| Formula | Space group | Case | Functional | Remark | Result | measured |
|---|---|---|---|---|---|---|
| Cd<sub>2</sub>PI | No. 156 | (11-20) face, d<sub>slab</sub> = 10.9 Å | PBE | doubtful: it includes the strain energy of another functional's geometry | surface energy 0.26 J/m2 | - |
| HfSeTe | No. 156 | - | r2SCAN+D3(BJ) | - | density of states within about 0.4 eV of the Fermi energy 0.139 states/eV per atom | - |
| PtCu5 | C2/m | (100) surface, 12.9 Å film | PBE | - | surface energy 1.32 J/m2 | - |
| lanthanum chloride | No. 147 | - | PBE | - | lattice constant a 7.605 Å; unit cell dimension c 4.379 Å | - |
| MnNbP2 | P-3m1 | - | PET-OMat-S (machine-learned potential) | - | average volume per atom 14.7 A^3/atom | - |
| In2GaAlAs4 | Cm | (010) surface, 4.2 Å film | PBE | - | E<sub>vac</sub> − E<sub>CBM</sub> 3.41 eV | - |
| Nb<sub>3</sub>S<sub>4</sub> | No. 176 | neutral missing sulfur atom (v<sub>S</sub>) (6-fold site), cell size N<sub>atoms</sub> = 28 | GFN1-xTB (tight binding) | - | density of states within about 0.4 eV of the Fermi energy 1.154 states/eV per atom | - |
| CoNiCu<sub>2</sub> | No. 47 | - | EAM (force field) | without LO-TO splitting | highest Γ-point phonon frequency 302 cm-1 | - |
| Li<sub>2</sub>Zn<sub>2</sub>PAs | No. 160 | (11-20) face, d<sub>slab</sub> = 6.2 Å | LDA | doubtful: it includes the strain energy of another functional's geometry | surface energy 0.81 J/m2 | - |
| Pt<sub>4</sub>S<sub>4</sub>TeSe<sub>3</sub> | - | ultrathin sheet | LDA | doubtful | E<sub>vac</sub> − E<sub>CBM</sub> 5.20 eV | - |
| antimony phosphate | No. 11 | (010) face, d<sub>slab</sub> = 7.3 Å | r²SCAN | doubtful: it includes the strain energy of another functional's geometry | surface energy 0.13 J/m2 | - |
| KRb3F2Cl2 | Pm | - | PBE | doubtful: the cell and its end members may not have kept one structure | formation energy referenced to the Pma2 phases of Rb<sub>2</sub>FCl and K<sub>2</sub>FCl 9.012 meV per atom | - |
| beta-iron monoboride | No. 62 | (001) face, d<sub>slab</sub> = 5.9 Å | PBE | - | density of states within about 0.2 eV of the Fermi energy 0.605 states/eV per atom; spin polarization around the Fermi energy -48.80 %; largest local spin magnetic moment μ<sub>spin</sub> 1.971 μ_B | - |
| TaNbAsP | No. 44 | (100) face, d<sub>slab</sub> = 10.1 Å | PBE | - | work function φ 4.62 eV | - |
| germanium | - | (110) face, H-capped slab of thickness 8.0 Å | PBE+D3(BJ) | - | E<sub>vac</sub> − E<sub>CBM</sub> 3.56 eV | - |
| In2SeS | P3m1 | sheet, 3 layers | r2SCAN+D3(BJ) | doubtful | E<sub>vac</sub> − E<sub>CBM</sub> 4.75 eV | - |
| bismuth oxytelluride | No. 139 | (101) face, d<sub>slab</sub> = 7.6 Å | r²SCAN | - | E<sub>vac</sub> − E<sub>CBM</sub> 3.17 eV | - |
| CoIr<sub>2</sub>Ni<sub>5</sub>Si<sub>8</sub> | No. 6 | - | MACE-MPA-0 (machine-learned potential) | - | bulk modulus B 170 GPa | - |
| PdNi | No. 166 | (11-20) face, d<sub>slab</sub> = 5.4 Å | PBE | - | surface energy 1.72 J/m2 | - |
| tungsten ditelluride | - | tungsten-site scandium (Sc<sub>W</sub>) in a sheet, 1 out of 12 | RPBE | doubtful | net spin magnetization integrated over the cell 0.500 μ_B; largest local spin magnetic moment μ<sub>spin</sub> 0.050 μ_B | - |
| MgGe<sub>5</sub>O<sub>6</sub> | - | ultrathin sheet | HSE06 | - | calculated band gap 3.22 eV | - |
| 3R-MoSSe | No. 160 | ultrathin sheet, 1 layer thick | LDA | doubtful | IP 6.12 eV | - |
| Si<sub>2</sub>GeC | No. 115 | - | r²SCAN | - | density of states within about 0.4 eV of the Fermi energy 0.118 states/eV per atom | - |
| In6Al2SbAs7 | Amm2 | - | AM05 | - | average volume per atom 28.0 A^3/atom | - |
| Li3TlTe3 | Pm-3m | - | PBE | - | average volume per atom 31.1 A^3/atom | - |
| InGa<sub>2</sub>Al<sub>2</sub>Sb<sub>5</sub> | No. 160 | (11-20) face, d<sub>slab</sub> = 8.9 Å | r²SCAN | - | calculated band gap 0.98 eV | - |
| copper aluminum ditelluride | No. 122 | (110) face, d<sub>slab</sub> = 8.6 Å | PBEsol | - | calculated minimum direct energy gap 1.239 eV | bulk CuAlTe2 (I-42d): band gap 2.06 eV (approximate) |
| Sr<sub>4</sub>AlIn<sub>3</sub>Sn<sub>4</sub> | No. 156 | - | r²SCAN | - | enthalpy of formation -0.60 eV/atom | - |
| ZrTiSi4 | Pmmn | - | r²SCAN | - | density of states within about 0.4 eV of the Fermi energy 0.234 states/eV per atom | - |
| W<sub>2</sub>Mo<sub>2</sub>Te<sub>5</sub>SSe<sub>2</sub> | No. 8 | tellurium-site phosphorus (P<sub>Te</sub>) (site 4 of 5), 1 out of 10 | PBE | doubtful: it includes the strain energy of another functional's geometry | substitution energy 0.03 eV | - |
| Sr<sub>4</sub>Al<sub>6</sub>O<sub>13</sub> | No. 217 | - | PBEsol | - | ρ 3.220 g cm⁻³; average nearest-neighbour interatomic distance 1.906 Å; lattice constant a 9.057 Å; average distance between Sr and its 4 nearest neighbours 2.433 Å | - |
| NiCu<sub>3</sub> | No. 12 | (010) face, d<sub>slab</sub> = 7.5 Å | LDA | doubtful: it includes the strain energy of another functional's geometry | surface energy 2.31 J/m2 | - |